Computed values

interstitial hydrogen close to the interface of m-HfO2(001) with amorphous SiO2, within amorphous SiO2, 1.5 Å off interface 1, attached to 1 O in charge state q = +1, to 1 Hf and 1 Si in charge state q = -1 / HSE06 (remark: one site in one model; this method missed its lab check) / trap energy above the monoclinic HfO2 valence band, +1/-1 transition: 4.05 eV / EC(m-HfO2) − E(+1/-1): 1.63 eV / ε(+1/-1) − E_VBM, a-SiO2: 4.59 eV / EC − Et (+1/-1, a-SiO2): 2.88 eV